Calculated properties

Al1 C2 Ti3 (P6$_3$/mmc) by r²SCAN → density of states within about 0.4 eV of the Fermi level 0.293 states/eV per atom
Sc6HfZrCu4 (I4/mmm) by r²SCAN → density of states within about 0.4 eV of the Fermi level 0.907 states/eV per atom, highest zone-centre vibration of the computed cell 246.2 cm⁻¹, energy of mixing from Sc3HfCu2 and Sc3ZrCu2 in the P4/mmm structure -0.076 meV/atom
Ge1 Pb6 Sn5 (P3m1) by r²SCAN → density of states within about 0.4 eV of the Fermi level 0.223 states/eV per atom
Au3 Mg4 Nb2 Pd3 (I4/mmm) by r2SCAN-L → density of states within about 0.4 eV of the Fermi level 0.535 states/eV per atom
Ti2CuPd5 (I4/mmm) by HSE06 → density of states within about 0.4 eV of the Fermi level 0.247 states/eV per atom, spin polarisation near the Fermi level 64.97 %, largest spin moment on one atom 0.718 μB
Ta3AgAu2 (C2/m) by r²SCAN → density of states within about 0.4 eV of the Fermi level 0.719 states/eV per atom, shear modulus (Hill average) 74.96 GPa, Young's modulus (Hill average) 199.8 GPa, highest zone-centre vibration of the computed cell 168.7 cm⁻¹, energy of mixing from TaAu and TaAg in the P4/mmm structure -15.31 meV/atom, Poisson's ratio (Hill average) 0.332
Ca4Ag3AuAs4 (Imm2), on the lattice of Ca4Ag3AuP4 by r²SCAN → density of states within about 0.4 eV of the Fermi level 0.128 states/eV per atom
1T-NbS$_2$ by optPBE-vdW → density of states within about 0.4 eV of the Fermi level 0.544 states/eV per atom
Cu3 La2 Pt1 (Pmm2) by rev-vdW-DF2 → density of states within about 0.4 eV of the Fermi level 0.638 states/eV per atom
Al1 C2 Nb2 Ti1 (P6$_3$mc) by MS2 → density of states within about 0.4 eV of the Fermi level 0.317 states/eV per atom
N2 Ta1 Ti1 (P321) by PBEsol → density of states within about 0.4 eV of the Fermi level 0.406 states/eV per atom, shear modulus (Hill average) 156.6 GPa, Young's modulus (Hill average) 398.1 GPa, elastic constant C11 483.9 GPa, elastic constant C12 220.0 GPa, elastic constant C13 145.3 GPa
Hf1 Mo3 S1 Se5 Te2 (Pm) by LDA → density of states within about 0.4 eV of the Fermi level 0.342 states/eV per atom
Hf5 S6 Ti1 (P$\bar{6}$2m) by AM05 → density of states within about 0.4 eV of the Fermi level 0.166 states/eV per atom
Nb4 S1 Te1 (Imma) by rev-vdW-DF2 → density of states within about 0.4 eV of the Fermi level 0.629 states/eV per atom
Ni1 Si1 Zr1 (Pnma), constrained to the ZrPtSi lattice by LDA → density of states within about 0.4 eV of the Fermi level 0.538 states/eV per atom
Gd1 Sc4 (I4/mmm) by HSE06 → density of states within about 0.4 eV of the Fermi level 0.930 states/eV per atom, spin polarisation near the Fermi level 9.73 %, largest spin moment on one atom 7.524 μB